## amorphous indium zinc oxide with an atomic In:Zn ratio of 1:2, hydroxyl's O at interstitial H (charge +1)
r2SCAN with half a core hole results
remark: such values missed their lab check; a learned potential made the glass; some sites aren't minima in HSE06; some sites include a lasting rearrangement of the glass
⟨ΔE$_{centroid}$⟩ (O K-edge XAS, same atom with defect minus without, mean over the 9 sites bonded to 1 In and 2 Zn): 1.42 eV
O K-edge XAS centroid shift versus the same atom in the defect-free cell, averaged over 6 sites with 3 Zn neighbours: 1.52 eV

## amorphous phase of In-Ga-Zn-O with 2:3:1 cation stoichiometry, hydroxyl's O at interstitial H (charge +1)
r2SCAN with half a core hole results
remark: such values missed their lab check; a learned potential made the glass; some sites aren't minima in HSE06; some sites include a lasting rearrangement of the glass
O K-edge XAS centroid shift versus the same atom in the defect-free cell, averaged over 6 sites with 3 In neighbours: 1.45 eV
⟨ΔE$_{centroid}$⟩ (O K-edge XAS, same atom with defect minus without, mean over the 9 sites bonded to 1 In and 1 Ga): 1.36 eV
⟨ΔE$_{centroid}$⟩ (O K-edge XAS, same atom with defect minus without, mean over the 3 sites bonded to 1 In and 2 Ga): 1.54 eV
O K-edge XANES centre-of-gravity shift relative to the defect-free host at the same atom, averaged over the 4 sites coordinated by 1 In, 1 Ga and 1 Zn: 1.22 eV

## melt-quenched amorphous InGaZnO$_4$ (quench rate 270 K/ps), O atom (of those within 4 Å) whose 1s level changes most at an O vacancy (charge +2)
r2SCAN with a full core hole results
remark: such values missed their lab check; a learned potential made the glass; some sites aren't minima in HSE06; some sites include a lasting rearrangement of the glass
⟨ΔE$_{centroid}$⟩ (O K-edge XAS, same atom with defect minus without, mean over the 6 sites bonded to 1 In and 2 Ga): -0.16 eV
O K-edge XANES centre-of-gravity shift relative to the defect-free host at the same atom, averaged over the 5 sites coordinated by 1 In, 1 Ga and 2 Zn: -0.03 eV